Calculated properties

Formula & Case & Method & Remark & Mo 3d5/2 binding energy (referenced to the Fermi level, calibrated to one measured line) [eV] & Mo 3d5/2 chemical shift referenced to the substrate's own Mo 3d5/2 line [eV] & ΔBE_initial(Mo 3d5/2) vs. substrate peak [eV] & Mo 3d5/2 XPS shift due to final-state effects, measured from the substrate's own peak [eV] \\
\hline
clean Mo(110) surface & surface Mo atom (bonded to 10 Mo, and to O and C of the adsorbate; level with the adsorbate-free surface's top heavy atom; one of 2 alike) beside intact adsorbed Co(CO)3(NO), coverage 0.89 per nm² & r²SCAN ΔSCF on r²SCAN+rVV10 geometries & its lab check passed, but had no case like this & 227.85 & -0.05 & 0.05 & -0.10 \\